{"formula": "the aqueous equilibrium [Au(H2O)4]³⁺ + C3H4N2 ⇌ [Au(C3H4N2)(H2O)3]³⁺ + H2O", "case": "ligand, in any protonation state: pyrazole", "xc": "PBE0-D3(BJ)/SMD//B3LYP-D4 with 12 explicit outer waters", "remark": "the same calculation in ωB97M-V/SMD missed its lab check; the method's mean absolute error on like measurements is 2.2 log units", "binding constant expressed as log10 K at 25 °C": 9.9}
{"formula": "aqueous equilibrium [Zn(H2O)6]²⁺ + P2O7⁴⁻ ⇌ [Zn(P2O7)(H2O)4]²⁻ + 2 H2O", "case": "ligand, in any protonation state: pyrophosphate", "xc": "LC-ωPBE-D3(BJ)/SMD//B3LYP-D4 with no outer waters", "remark": "the same calculation in ωB97M-V/SMD missed its lab check; the method's mean absolute error on like measurements is 8.8 log units", "binding constant expressed as log10 K at 25 °C": 28.2}